{"formula": "TiRhCoZn(110) surface", "sg": "F-43m", "case": "t_film = 10.4 Å", "xc": "DFT (LDA)", "remark": "doubtful: it includes the strain energy of another functional's geometry", "surface formation energy [J/m2]": 2.51}